Relaxed structures from a DFT study of P on N's site in free-standing monolayer ZrNCl (β)

They can include metastable forms and reference structures, such as a clean host or a free molecule. Learned potentials proposed many of the starting structures, and made any amorphous part.

A slab (Cl54N53PZr54, charge +2), relaxed in r2SCAN+rVV10:
162
Lattice="16.2167 9.3627 0 -16.2167 9.3627 0 0 0 22" pbc="T T F"
Cl -0.146 2.166 7.539
Cl -1.827 5.247 7.737
Cl 1.81 5.218 7.746
Cl 12.561 11.443 7.737
Cl -12.558 11.464 7.685
Cl 1.811 17.628 7.685
Cl -1.811 17.67 7.746
Cl 5.408 5.122 7.816
Cl -5.448 5.226 7.779
Cl -9.063 5.258 7.839
Cl -7.283 8.341 7.839
Cl 3.611 8.321 7.786
Cl 7.183 8.287 7.792
Cl 10.778 8.297 7.769
Cl -3.626 8.355 7.78
Cl 0.006 8.364 7.769
Cl -5.436 11.446 7.809
Cl 8.971 11.447 7.78
Cl -1.784 11.482 7.792
Cl 1.823 11.493 7.81
Cl 5.388 11.469 7.809
Cl -7.24 14.521 7.81
Cl -3.599 14.559 7.786
Cl 0.07 14.602 7.816
Cl -10.948 8.402 7.947
Cl -9.071 11.393 7.874
Cl 3.617 14.643 7.874
Zr 1.623 1.143 9.096
Zr -3.629 4.176 9.531
Zr -0.04 4.222 9.501
Zr 3.601 4.151 9.549
Zr -1.813 7.32 9.546
Zr 1.805 7.303 9.55
Zr 10.773 10.394 9.546
Zr 14.342 10.408 9.5
Zr -3.62 16.632 9.55
Zr 0.008 16.653 9.549
Zr -5.414 7.293 9.584
Zr 5.403 7.268 9.581
Zr 8.989 7.256 9.576
Zr -7.218 10.404 9.62
Zr -3.604 10.42 9.578
Zr 0.012 10.434 9.576
Zr 3.605 10.413 9.587
Zr 7.192 10.395 9.578
Zr -9.027 13.479 9.629
Zr -5.413 13.518 9.586
Zr -1.791 13.534 9.58
Zr 5.4 13.533 9.62
Zr 8.996 13.526 9.584
Zr 1.832 13.562 9.629
Zr -12.619 7.348 9.74
Zr -9.017 7.287 9.666
Zr -10.87 10.375 9.74
N -0.011 0.05 9.927
N 1.754 3.105 9.927
N -1.81 3.126 9.956
N 3.598 6.214 10.02
N -3.606 6.252 10.012
N -0.007 6.275 9.991
N 8.989 9.342 10.027
N -1.794 9.391 10.027
N 1.805 9.376 10.032
N 5.395 9.351 10.043
N 12.581 9.353 9.991
N -3.599 12.499 10.043
N 10.801 12.481 10.012
N -5.416 15.595 10.032
N -1.781 15.624 10.02
N -7.219 6.249 10.07
N 7.19 6.195 10.058
N -10.84 6.266 10.143
N -9.045 9.376 10.143
N -5.408 9.37 10.052
N -12.956 9.561 10.091
N -10.848 12.385 10.132
N -7.223 12.478 10.079
N 0.032 12.523 10.058
N 3.601 12.5 10.079
N 7.2 12.482 10.052
N 1.869 15.687 10.132
P -13.847 10.076 11.518
N -3.594 4.156 11.697
N -0.01 4.184 11.664
N 3.597 4.153 11.728
N -5.386 7.278 11.748
N -1.801 7.298 11.717
N 1.803 7.288 11.718
N 5.394 7.27 11.746
N 8.991 7.261 11.743
N 12.609 7.279 11.718
N -3.591 10.415 11.747
N 0.009 10.429 11.743
N 7.204 10.386 11.747
N 10.798 10.395 11.717
N 14.39 10.4 11.664
N -1.797 13.54 11.746
N 9.023 13.51 11.748
N 0.004 16.655 11.728
N -8.982 7.266 11.835
N -7.18 10.403 11.788
N 3.603 10.408 11.757
N -9.057 13.475 11.795
N -5.41 13.522 11.756
N 5.42 13.5 11.788
N 1.82 13.59 11.795
N -12.495 7.407 11.967
N -10.86 10.238 11.967
Zr -1.809 3.125 12.119
Zr 1.81 3.223 12.104
Zr -0.084 18.669 12.104
Zr -7.162 6.216 12.235
Zr -3.586 6.24 12.179
Zr 7.191 6.223 12.218
Zr 10.803 6.24 12.201
Zr -0.009 6.267 12.165
Zr 3.595 6.255 12.193
Zr 9.001 9.344 12.196
Zr -5.366 9.361 12.221
Zr -1.789 9.38 12.196
Zr 1.8 9.371 12.201
Zr 5.4 9.355 12.212
Zr 12.587 9.358 12.164
Zr -7.199 12.486 12.244
Zr -3.599 12.493 12.212
Zr 0.009 12.508 12.218
Zr 3.606 12.476 12.244
Zr 7.229 12.451 12.221
Zr 10.822 12.469 12.179
Zr -1.818 15.606 12.193
Zr -8.917 9.339 12.287
Zr -10.834 12.436 12.293
Zr 5.472 15.536 12.287
Zr 1.831 15.649 12.293
Zr -12.223 9.138 13.143
Cl 0.198 1.967 13.808
Cl -3.555 2.072 13.949
Cl -1.77 5.164 13.949
Cl -5.358 5.174 13.987
Cl 1.775 5.186 13.958
Cl 5.363 5.184 14.008
Cl 9 5.199 14.007
Cl -7.111 8.309 14.039
Cl -3.567 8.315 13.99
Cl 0.004 8.319 13.978
Cl 3.588 8.308 13.992
Cl 7.198 8.302 13.996
Cl 10.817 8.322 13.978
Cl 14.415 8.354 13.958
Cl 5.412 11.417 14.014
Cl 9.034 11.416 13.99
Cl -5.38 11.451 14.014
Cl -1.789 11.462 13.996
Cl 1.799 11.453 14.007
Cl 7.268 14.487 14.039
Cl -3.599 14.585 13.992
Cl -0.007 14.611 14.008
Cl -8.984 11.429 14.062
Cl 3.63 14.55 14.062
Cl 3.627 2.152 14.247
Cl 1.75 17.631 14.245
Cl -10.422 8.097 14.461

A slab (Cl54N53PZr54), relaxed in r2SCAN+rVV10:
162
Lattice="16.2167 9.3627 0 -16.2167 9.3627 0 0 0 22" pbc="T T F"
Cl -3.566 2.073 7.834
Cl -9.002 5.204 7.799
Cl -5.382 5.188 7.804
Cl -1.777 5.174 7.834
Cl 5.382 5.173 7.834
Cl 8.987 5.188 7.804
Cl -7.206 8.315 7.799
Cl -3.593 8.311 7.79
Cl 0.007 8.327 7.799
Cl 3.599 8.326 7.799
Cl 7.198 8.31 7.79
Cl 10.811 8.314 7.799
Cl -9.045 11.436 7.834
Cl -5.42 11.44 7.79
Cl 9.025 11.44 7.79
Cl -1.796 11.458 7.79
Cl 1.803 11.47 7.804
Cl 5.401 11.458 7.79
Cl -3.609 14.567 7.799
Cl 0.013 14.599 7.834
Cl 3.593 14.599 7.834
Cl 0.023 2.067 7.893
Cl 1.802 5.184 7.852
Cl -14.414 8.346 7.893
Cl -10.824 8.33 7.851
Cl 14.43 8.33 7.851
Cl -12.633 11.429 7.893
Zr -3.583 4.149 9.634
Zr 7.188 4.149 9.634
Zr -7.191 4.155 9.598
Zr -8.991 7.272 9.618
Zr -5.391 7.271 9.598
Zr -1.799 7.293 9.603
Zr 1.803 7.302 9.619
Zr 5.405 7.292 9.603
Zr 8.997 7.271 9.598
Zr 12.597 7.272 9.618
Zr -7.198 10.396 9.603
Zr -3.603 10.403 9.587
Zr 0.003 10.42 9.598
Zr 3.602 10.419 9.598
Zr 7.208 10.403 9.587
Zr 10.804 10.396 9.602
Zr -5.42 13.518 9.598
Zr -1.811 13.52 9.603
Zr 1.803 13.547 9.634
Zr 5.417 13.52 9.602
Zr 1.803 1.039 9.669
Zr 0.004 4.175 9.675
Zr 3.601 4.175 9.676
Zr -12.598 7.278 9.675
Zr -10.799 10.392 9.675
Zr 14.406 10.393 9.675
Zr -0.013 16.641 9.675
N -5.393 9.352 10.047
N -1.797 9.378 10.047
N 5.403 9.377 10.047
N 8.999 9.351 10.047
N -3.618 12.479 10.047
N 7.223 12.479 10.046
N -5.39 3.114 10.065
N -1.78 3.108 10.129
N 5.385 3.108 10.13
N -10.782 6.224 10.081
N -7.187 6.23 10.056
N -3.59 6.232 10.065
N 7.195 6.232 10.065
N 10.793 6.231 10.056
N 0 6.275 10.081
N 3.605 6.274 10.081
N -8.979 9.346 10.081
N 12.585 9.347 10.081
N 1.803 9.384 10.056
N -7.221 12.477 10.066
N 0.003 12.499 10.066
N 3.603 12.499 10.065
N -1.829 15.587 10.081
N 1.803 15.629 10.13
N 1.802 3.158 10.176
N -12.578 9.344 10.177
N 16.185 9.344 10.177
N -3.608 4.164 11.802
N 7.213 4.164 11.803
N -0.048 4.258 11.847
N 3.65 4.256 11.847
N -8.977 7.263 11.791
N -5.395 7.279 11.768
N -1.822 7.317 11.773
N 1.803 7.319 11.791
N 5.427 7.317 11.773
N 9 7.278 11.768
N 12.582 7.264 11.791
N -10.702 10.396 11.847
N -7.165 10.403 11.773
N -3.603 10.403 11.758
N -0.001 10.413 11.768
N 3.607 10.413 11.768
N 7.208 10.403 11.758
N 10.771 10.403 11.773
N 14.31 10.396 11.847
N -5.413 13.517 11.768
N -1.821 13.488 11.773
N 1.803 13.518 11.803
N 5.427 13.488 11.773
N 9.018 13.516 11.768
N -0.058 16.555 11.847
N 3.664 16.557 11.848
Zr -7.183 6.228 12.23
Zr -3.604 6.248 12.238
Zr 7.21 6.248 12.238
Zr 10.789 6.228 12.23
Zr -5.382 9.355 12.223
Zr -1.806 9.386 12.223
Zr 1.803 9.39 12.23
Zr 5.411 9.386 12.223
Zr 8.988 9.355 12.223
P -14.413 10.402 12.193
Zr -7.2 12.481 12.238
Zr -3.621 12.468 12.223
Zr -0.004 12.479 12.239
Zr 3.61 12.479 12.238
Zr 7.226 12.467 12.223
Zr 10.806 12.481 12.238
Zr -1.821 3.132 12.306
Zr 5.426 3.131 12.306
Zr -0.029 6.325 12.255
Zr 3.635 6.324 12.255
Zr -8.92 9.347 12.256
Zr 12.527 9.347 12.255
Zr -1.858 15.537 12.256
Zr 5.463 15.536 12.255
Zr 1.803 15.582 12.307
Zr 1.801 3.437 12.379
Zr -12.336 9.205 12.38
Zr 15.944 9.204 12.379
Cl -5.415 5.207 14.04
Cl 9.02 5.207 14.041
Cl -7.156 8.312 14.047
Cl -3.607 8.34 14.034
Cl 7.212 8.34 14.034
Cl 10.763 8.313 14.046
Cl -0.016 8.371 14.047
Cl 3.621 8.369 14.046
Cl -5.387 11.437 14.034
Cl -1.815 11.431 14.034
Cl 1.803 11.432 14.041
Cl 5.42 11.431 14.034
Cl 8.993 11.437 14.034
Cl -3.636 14.526 14.047
Cl 7.241 14.526 14.046
Cl -1.851 5.277 14.068
Cl 5.455 5.277 14.067
Cl 1.804 5.361 14.141
Cl -10.67 8.24 14.142
Cl 14.276 8.242 14.141
Cl -8.918 11.448 14.068
Cl 12.524 11.447 14.067
Cl -0.041 14.484 14.068
Cl 3.646 14.484 14.068
Cl -0.226 2.216 14.207
Cl -12.379 11.569 14.209
Cl 1.8 17.419 14.21

A slab (Cl54N53PZr54), relaxed in r2SCAN+rVV10:
162
Lattice="16.2167 9.3627 0 -16.2167 9.3627 0 0 0 22" pbc="T T F"
Cl -0.147 2.166 7.516
Cl 1.811 5.227 7.724
Cl -1.83 5.251 7.714
Cl 10.774 8.296 7.743
Cl 0.004 8.368 7.743
Cl 12.556 11.444 7.714
Cl -12.572 11.458 7.669
Cl 1.81 17.642 7.669
Cl -1.819 17.665 7.724
Cl 5.409 5.122 7.792
Cl -5.453 5.229 7.753
Cl -9.063 5.257 7.819
Cl -7.282 8.341 7.819
Cl 3.611 8.325 7.765
Cl 7.181 8.288 7.771
Cl -3.627 8.357 7.758
Cl -5.437 11.446 7.784
Cl 8.968 11.446 7.758
Cl -1.785 11.484 7.771
Cl 1.823 11.495 7.79
Cl 5.388 11.469 7.784
Cl -7.241 14.521 7.79
Cl -3.602 14.557 7.765
Cl 0.071 14.601 7.792
Cl -10.946 8.401 7.921
Cl -9.07 11.391 7.856
Cl 3.619 14.643 7.856
Zr 1.608 1.152 9.109
Zr -3.638 4.181 9.529
Zr -0.043 4.218 9.498
Zr -1.81 7.323 9.544
Zr 1.801 7.306 9.547
Zr 12.592 7.272 9.547
Zr 10.772 10.39 9.544
Zr 14.345 10.413 9.498
Zr -7.219 4.167 9.583
Zr 3.611 4.155 9.553
Zr -5.416 7.29 9.583
Zr 5.402 7.264 9.581
Zr 8.992 7.258 9.574
Zr -7.213 10.406 9.619
Zr -3.609 10.424 9.576
Zr 0.012 10.431 9.574
Zr 3.607 10.417 9.586
Zr 7.187 10.397 9.576
Zr -9.037 13.48 9.63
Zr -5.416 13.514 9.586
Zr -1.788 13.536 9.581
Zr 5.4 13.528 9.619
Zr 1.827 13.57 9.63
Zr 0.009 16.642 9.553
Zr -9.022 7.29 9.668
Zr -12.607 7.356 9.742
Zr -10.872 10.361 9.742
N -0.022 0.026 9.901
N -1.829 3.137 9.934
N 1.768 3.127 9.901
N 3.589 6.227 10.005
N 7.198 6.2 10.043
N -3.6 6.261 9.995
N -0.009 6.27 9.973
N 5.394 9.345 10.029
N 8.979 9.347 10.011
N -5.405 9.361 10.037
N -1.803 9.398 10.011
N 1.812 9.383 10.016
N 12.584 9.356 9.973
N -3.594 12.503 10.029
N 0.032 12.513 10.043
N 7.21 12.484 10.037
N 10.796 12.472 9.995
N -5.418 15.586 10.016
N -1.797 15.625 10.005
N -7.227 6.254 10.057
N -9.028 9.38 10.13
N -12.962 9.565 10.084
N -10.847 12.369 10.116
N -7.231 12.482 10.064
N 3.593 12.506 10.064
N 5.381 15.613 10.13
N 1.883 15.693 10.116
P -13.853 10.079 11.512
N -3.59 4.154 11.692
N -0.017 4.201 11.656
N 3.58 4.155 11.729
N -5.387 7.288 11.746
N -1.813 7.297 11.712
N 1.808 7.283 11.714
N 5.396 7.283 11.743
N 8.984 7.257 11.739
N -3.583 10.411 11.744
N 0.01 10.438 11.739
N 7.211 10.382 11.744
N 10.793 10.405 11.712
N 14.373 10.398 11.656
N -1.807 13.532 11.743
N 9.014 13.505 11.746
N -3.601 16.639 11.714
N -0.006 16.668 11.729
N -8.973 7.262 11.837
N -7.182 10.4 11.785
N 3.593 10.403 11.754
N -9.048 13.471 11.793
N -5.411 13.533 11.754
N 5.421 13.504 11.785
N 1.829 13.584 11.793
N -12.502 7.393 11.962
N -10.851 10.252 11.962
Zr -1.805 3.123 12.094
Zr 1.794 3.212 12.075
Zr -0.011 6.272 12.145
Zr 16.134 9.324 12.075
Zr 12.581 9.357 12.145
Zr -7.158 6.214 12.218
Zr -3.591 6.238 12.161
Zr 7.186 6.22 12.2
Zr 10.804 6.246 12.183
Zr 3.598 6.253 12.174
Zr 9.005 9.341 12.179
Zr -5.365 9.365 12.204
Zr -1.785 9.378 12.179
Zr 1.795 9.367 12.183
Zr 5.4 9.359 12.195
Zr 7.226 12.448 12.205
Zr -7.197 12.485 12.227
Zr -3.604 12.491 12.195
Zr 0.009 12.514 12.2
Zr 3.608 12.474 12.227
Zr 10.821 12.475 12.161
Zr -1.814 15.605 12.174
Zr -8.915 9.339 12.271
Zr -10.841 12.442 12.272
Zr 5.474 15.535 12.271
Zr 1.824 15.652 12.272
Zr -12.21 9.13 13.102
Cl 0.201 1.965 13.822
Cl -3.556 2.074 13.948
Cl -1.772 5.164 13.948
Cl -5.36 5.175 13.994
Cl 1.77 5.182 13.953
Cl 5.361 5.184 14.011
Cl 8.999 5.2 14.008
Cl -7.11 8.31 14.042
Cl -3.568 8.316 13.992
Cl 0.002 8.319 13.984
Cl 3.587 8.308 13.994
Cl 7.198 8.302 13.998
Cl 10.815 8.323 13.984
Cl 14.416 8.36 13.953
Cl 5.411 11.416 14.021
Cl 9.033 11.416 13.992
Cl -5.379 11.452 14.021
Cl -1.789 11.462 13.998
Cl 1.798 11.453 14.008
Cl 7.267 14.486 14.042
Cl -3.599 14.586 13.994
Cl -0.007 14.612 14.011
Cl -8.98 11.429 14.062
Cl 3.631 14.547 14.062
Cl 3.649 2.13 14.256
Cl 1.782 17.622 14.256
Cl -10.434 8.104 14.484

A slab (Cl54N53PZr54, charge +1, net moment 1 μB), relaxed in r2SCAN+rVV10:
162
Lattice="16.2167 9.3627 0 -16.2167 9.3627 0 0 0 22" pbc="T T F"
Cl -0.153 2.169 7.573
Cl 1.806 5.241 7.742
Cl -1.832 5.252 7.742
Cl 12.554 11.444 7.742
Cl -12.555 11.47 7.677
Cl 1.807 17.621 7.677
Cl -1.833 17.662 7.743
Cl 5.405 5.133 7.816
Cl -9.044 5.238 7.83
Cl -5.444 5.224 7.78
Cl -7.256 8.335 7.83
Cl 3.61 8.326 7.788
Cl 7.182 8.289 7.794
Cl 10.774 8.296 7.772
Cl -3.62 8.356 7.781
Cl 0.004 8.369 7.772
Cl -5.428 11.447 7.807
Cl 8.972 11.441 7.782
Cl -1.785 11.482 7.794
Cl 1.821 11.491 7.808
Cl 5.391 11.462 7.807
Cl -7.238 14.524 7.808
Cl -3.603 14.557 7.788
Cl 0.059 14.599 7.817
Cl -10.884 8.364 7.906
Cl -9.053 11.395 7.857
Cl 3.623 14.627 7.858
Zr 1.659 1.123 9.119
Zr -3.63 4.176 9.545
Zr -0.04 4.207 9.515
Zr 14.356 10.415 9.515
Zr 3.587 4.146 9.565
Zr -5.408 7.293 9.591
Zr -1.809 7.316 9.558
Zr 1.802 7.298 9.56
Zr 5.397 7.265 9.59
Zr 8.988 7.255 9.585
Zr 12.599 7.274 9.56
Zr -7.211 10.402 9.621
Zr -3.6 10.422 9.587
Zr 0.013 10.435 9.584
Zr 3.603 10.413 9.594
Zr 7.193 10.391 9.587
Zr 10.778 10.392 9.558
Zr -9.035 13.478 9.629
Zr -5.414 13.52 9.594
Zr -1.791 13.54 9.59
Zr 5.404 13.528 9.621
Zr 8.999 13.521 9.591
Zr 1.829 13.57 9.63
Zr 0.005 16.668 9.565
Zr -12.598 7.342 9.706
Zr -9.004 7.279 9.659
Zr -10.855 10.36 9.705
N -0.034 0.044 9.918
N 1.747 3.13 9.917
N -1.83 3.137 9.968
N 3.594 6.218 10.028
N -3.605 6.257 10.02
N -0.006 6.276 9.999
N 5.393 9.35 10.049
N 8.988 9.34 10.033
N -1.792 9.393 10.033
N 1.804 9.378 10.037
N 12.581 9.352 9.999
N -12.843 9.495 10.04
N -3.598 12.501 10.049
N 10.797 12.477 10.02
N -5.417 15.596 10.037
N -1.786 15.626 10.029
N -7.208 6.242 10.071
N 7.188 6.196 10.059
N -10.817 6.252 10.131
N -9.021 9.363 10.13
N -5.4 9.371 10.055
N -10.853 12.385 10.115
N -7.223 12.479 10.077
N 0.03 12.524 10.059
N 3.6 12.5 10.077
N 7.203 12.475 10.056
N 1.866 15.691 10.116
P -13.901 10.107 11.464
N -3.608 4.164 11.713
N -0.02 4.181 11.676
N 3.589 4.151 11.74
N -1.802 7.301 11.727
N 1.799 7.289 11.729
N 12.606 7.281 11.73
N 10.796 10.394 11.727
N 14.388 10.411 11.677
N 0.001 16.663 11.741
N -8.977 7.264 11.834
N -5.388 7.283 11.757
N 5.392 7.268 11.754
N 8.99 7.259 11.751
N -7.174 10.406 11.789
N -3.588 10.418 11.755
N 0.01 10.432 11.751
N 3.602 10.409 11.763
N 7.202 10.382 11.755
N -9.059 13.476 11.791
N -5.411 13.523 11.763
N -1.796 13.543 11.755
N 5.42 13.494 11.789
N 9.017 13.509 11.757
N 1.819 13.592 11.791
N -12.493 7.371 11.943
N -10.828 10.256 11.942
Zr -1.813 3.127 12.137
Zr 1.785 3.176 12.13
Zr 16.161 9.35 12.131
Zr -7.164 6.217 12.238
Zr -3.588 6.243 12.188
Zr 3.587 6.24 12.197
Zr 7.186 6.218 12.219
Zr 10.805 6.242 12.205
Zr -0.008 6.257 12.169
Zr 9.002 9.341 12.202
Zr -5.365 9.364 12.225
Zr -1.787 9.38 12.202
Zr 1.799 9.369 12.205
Zr 5.397 9.35 12.216
Zr 12.596 9.363 12.17
Zr 7.226 12.448 12.225
Zr -7.206 12.486 12.242
Zr -3.597 12.497 12.216
Zr 0.011 12.514 12.219
Zr 3.602 12.481 12.242
Zr 10.818 12.47 12.188
Zr -1.808 15.62 12.198
Zr -8.916 9.34 12.279
Zr -10.851 12.431 12.27
Zr 5.473 15.535 12.28
Zr 1.827 15.665 12.271
Zr -12.249 9.153 13.019
Cl 0.064 2.045 13.897
Cl -3.58 2.076 13.965
Cl -5.37 5.182 14.003
Cl -1.786 5.184 13.964
Cl 1.77 5.184 13.969
Cl 5.365 5.179 14.013
Cl 8.997 5.197 14.014
Cl -7.118 8.312 14.046
Cl -3.57 8.322 14.003
Cl 0.003 8.323 13.989
Cl 3.587 8.309 14.003
Cl 7.196 8.3 14.006
Cl 10.812 8.32 13.99
Cl 14.415 8.36 13.97
Cl 5.41 11.417 14.023
Cl 9.027 11.415 14.003
Cl -5.38 11.453 14.023
Cl -1.788 11.464 14.007
Cl 1.8 11.457 14.014
Cl 7.261 14.492 14.047
Cl -3.6 14.585 14.003
Cl -0.001 14.611 14.014
Cl -8.982 11.429 14.062
Cl 3.629 14.547 14.063
Cl 3.603 2.139 14.22
Cl 1.751 17.658 14.221
Cl -10.472 8.125 14.427

A slab (Cl54N53PZr54, charge +1, net moment 1 μB), relaxed in r2SCAN+rVV10:
162
Lattice="16.2167 9.3627 0 -16.2167 9.3627 0 0 0 22" pbc="T T F"
Cl -9.007 5.21 7.819
Cl -5.381 5.187 7.823
Cl 8.987 5.187 7.823
Cl -7.214 8.317 7.82
Cl -3.593 8.309 7.81
Cl 0.01 8.319 7.82
Cl 3.596 8.319 7.82
Cl 7.198 8.309 7.81
Cl 10.819 8.316 7.82
Cl -5.421 11.441 7.81
Cl 9.027 11.44 7.81
Cl -1.794 11.459 7.81
Cl 1.803 11.471 7.823
Cl 5.4 11.459 7.81
Cl -3.604 14.573 7.82
Cl -3.559 2.071 7.853
Cl 0.009 2.075 7.851
Cl -1.772 5.167 7.853
Cl 1.803 5.152 7.88
Cl 5.378 5.167 7.854
Cl -14.413 8.33 7.852
Cl -10.852 8.347 7.88
Cl 14.458 8.346 7.88
Cl -12.619 11.437 7.852
Cl -9.052 11.435 7.853
Cl 0.016 14.606 7.853
Cl 3.59 14.606 7.854
Zr 1.802 1.039 9.529
Zr -3.585 4.15 9.641
Zr -7.191 4.154 9.61
Zr 7.19 4.15 9.642
Zr -8.99 7.271 9.632
Zr -5.391 7.272 9.61
Zr -1.799 7.292 9.613
Zr 1.803 7.303 9.632
Zr 5.405 7.292 9.614
Zr 8.997 7.271 9.61
Zr 12.596 7.271 9.631
Zr -7.199 10.396 9.614
Zr -3.603 10.403 9.599
Zr 0.003 10.419 9.61
Zr 3.603 10.419 9.61
Zr 7.208 10.403 9.599
Zr 10.804 10.396 9.613
Zr -5.42 13.517 9.61
Zr -1.81 13.52 9.614
Zr 1.803 13.545 9.642
Zr 5.416 13.52 9.614
Zr 0.004 4.172 9.684
Zr 3.602 4.172 9.684
Zr -12.601 7.28 9.685
Zr -10.802 10.394 9.684
Zr 14.408 10.394 9.684
Zr -0.01 16.642 9.684
N -5.387 3.114 10.08
N -1.771 3.102 10.139
N 5.375 3.103 10.141
N -10.791 6.232 10.095
N -7.189 6.231 10.072
N -3.589 6.229 10.08
N 7.194 6.228 10.081
N 10.795 6.231 10.072
N 0.003 6.263 10.095
N 3.603 6.263 10.095
N -8.99 9.35 10.095
N -5.396 9.352 10.063
N -1.796 9.375 10.062
N 1.803 9.382 10.072
N 5.402 9.375 10.063
N 9.002 9.352 10.062
N 12.596 9.35 10.095
N -7.224 12.477 10.081
N -3.616 12.481 10.063
N 0.005 12.502 10.08
N 3.601 12.502 10.08
N 7.221 12.481 10.062
N -1.82 15.594 10.095
N 1.803 15.64 10.141
N 0.029 0.015 10.187
N 1.802 3.089 10.188
N -12.64 9.378 10.188
N -3.596 4.157 11.81
N 7.201 4.156 11.811
N -8.977 7.264 11.803
N -5.391 7.276 11.78
N -1.817 7.313 11.785
N 1.803 7.317 11.803
N 5.423 7.313 11.786
N 8.997 7.276 11.78
N 12.583 7.264 11.803
N -7.171 10.401 11.786
N -3.603 10.403 11.771
N -0.001 10.417 11.78
N 3.607 10.417 11.78
N 7.209 10.403 11.771
N 10.776 10.401 11.785
N -5.416 13.515 11.78
N -1.82 13.493 11.786
N 1.803 13.532 11.811
N 5.426 13.493 11.786
N 9.022 13.515 11.78
N -0.032 4.249 11.854
N 3.637 4.248 11.855
N -10.717 10.387 11.855
N 14.324 10.386 11.854
N -0.059 16.573 11.855
N 3.665 16.573 11.855
P 1.805 1.04 12.162
Zr -7.179 6.226 12.245
Zr 10.785 6.226 12.245
Zr -5.381 9.353 12.238
Zr -1.805 9.387 12.238
Zr 1.803 9.394 12.245
Zr 5.411 9.387 12.238
Zr 8.987 9.354 12.238
Zr -3.622 12.467 12.238
Zr 7.228 12.467 12.238
Zr -1.818 3.131 12.309
Zr -3.601 6.246 12.251
Zr 7.207 6.246 12.252
Zr -0.028 6.329 12.269
Zr 3.634 6.329 12.269
Zr -8.917 9.344 12.27
Zr 12.524 9.344 12.269
Zr -10.792 12.492 12.309
Zr -7.202 12.48 12.252
Zr -0.004 12.482 12.252
Zr 3.61 12.482 12.252
Zr 10.809 12.479 12.251
Zr -1.862 15.535 12.27
Zr 5.468 15.535 12.27
Zr 1.803 15.584 12.309
Zr 1.803 3.453 12.411
Zr -12.323 9.196 12.413
Zr 15.931 9.196 12.412
Cl -5.405 5.201 14.046
Cl 9.011 5.201 14.046
Cl -3.602 8.335 14.041
Cl 7.208 8.335 14.041
Cl -5.393 11.436 14.042
Cl -1.812 11.437 14.042
Cl 1.803 11.443 14.046
Cl 5.419 11.437 14.041
Cl 9 11.436 14.041
Cl -1.832 5.251 14.073
Cl 5.436 5.251 14.073
Cl -7.157 8.311 14.055
Cl 10.763 8.312 14.054
Cl -0.015 8.37 14.054
Cl 3.621 8.37 14.054
Cl -8.95 11.444 14.074
Cl 12.556 11.443 14.072
Cl -3.636 14.526 14.054
Cl -0.028 14.513 14.074
Cl 3.634 14.513 14.073
Cl 7.243 14.526 14.054
Cl -0.124 2.154 14.188
Cl 1.802 5.365 14.162
Cl -10.668 8.24 14.163
Cl 14.275 8.24 14.162
Cl -12.486 11.511 14.19
Cl 1.803 17.541 14.189
